| Compound | Space group | Case | Functional | Result |
|---|---|---|---|---|
| Ti0.875V0.125O2 | Pbca | random alloy | r2SCAN | mean nearest neighbour distances (Ti–O) 1.96 Å; mean nearest neighbour distances (V–O) 1.94 Å |
| Ti0.25Hf0.75Si2 | Cmcm | random alloy | r2SCAN | mean nearest neighbour distances (Ti–Si) 2.72 Å; mean nearest neighbour distances (Hf–Si) 2.76 Å |
| Pb0.25Mn0.75Se | Fm-3m | random alloy | r²SCAN+rVV10 | mean nearest neighbour distances (Pb–Se) 2.97 Å; mean nearest neighbour distances (Mn–Se) 2.76 Å |
| In$_{1.5}$Fe$_{0.5}$O$_3$ | No. 167 | chemically disordered alloy | r²SCAN+U | mean nearest neighbour distances (Fe–O) 2.08 Å; mean nearest neighbour distances (In–O) 2.19 Å |
| Cr0.25Ta0.75B2 | P6/mmm | random alloy | r2SCAN | mean nearest neighbour distances (Cr–B) 2.40 Å; mean nearest neighbour distances (Ta–B) 2.42 Å |
| Cd0.893Mg0.107SiAs2 | I-42d | random alloy | r2SCAN | mean nearest neighbour distances (Cd–As) 2.65 Å; mean nearest neighbour distances (Mg–As) 2.61 Å |
| Mo0.889W0.111Se2 | P63/mmc | random alloy | r²SCAN+rVV10 | mean nearest neighbour distances (Mo–Se) 2.53 Å; mean nearest neighbour distances (W–Se) 2.53 Å |
| BaNb$_{0.75}$Zr$_{0.25}$O$_3$ | No. 221 | chemically disordered alloy | r2SCAN | mean nearest neighbour distances (Zr–O) 2.10 Å; mean nearest neighbour distances (Nb–O) 2.05 Å |
| LaSc$_{0.5}$Lu$_{0.5}$O$_3$ | No. 62 | chemically disordered alloy | r2SCAN | mean nearest neighbour distances (Lu–O) 2.20 Å; mean nearest neighbour distances (Sc–O) 2.12 Å |
| Fe$_{2.25}$Ni$_{0.75}$Ge | No. 221 | chemically disordered alloy | r2SCAN | mean nearest neighbour distances (Ni–Ni) 2.56 Å; mean nearest neighbour distances (Ni–Fe) 2.58 Å; mean nearest neighbour distances (Ni–Ge) 2.54 Å; mean nearest neighbour distances (Fe–Fe) 2.57 Å; mean nearest neighbour distances (Fe–Ge) 2.59 Å |
| LuHoGe$_2$O$_7$ | No. 92 | chemically disordered alloy | r2SCAN | mean nearest neighbour distances (Lu–O) 2.29 Å; mean nearest neighbour distances (Ho–O) 2.32 Å |
| GaP$_{0.111}$Sb$_{0.889}$ | No. 216 | chemically disordered alloy | r²SCAN+rVV10 | mean nearest neighbour distances (Ga–Sb) 2.64 Å; mean nearest neighbour distances (Ga–P) 2.42 Å |
| Mn0.25In0.75Pd3 | I4/mmm | random alloy | r2SCAN | mean nearest neighbour distances (Mn–Pd) 2.79 Å; mean nearest neighbour distances (In–Pd) 2.82 Å |
| GaSb$_{0.067}$N$_{0.933}$ | No. 216 | chemically disordered alloy | r2SCAN | mean nearest neighbour distances (Ga–N) 1.97 Å; mean nearest neighbour distances (Ga–Sb) 2.40 Å |
| Sr$_2$V$_{0.125}$Ti$_{0.875}$O$_4$ | No. 139 | chemically disordered alloy | r²SCAN+U | mean nearest neighbour distances (V–O) 1.93 Å; mean nearest neighbour distances (Ti–O) 1.96 Å |
| CuGaSe$_{0.5}$S$_{1.5}$ | No. 122 | chemically disordered alloy | r2SCAN | mean nearest neighbour distances (Cu–S) 2.29 Å; mean nearest neighbour distances (Cu–Se) 2.42 Å; mean nearest neighbour distances (Ga–S) 2.30 Å; mean nearest neighbour distances (Ga–Se) 2.40 Å |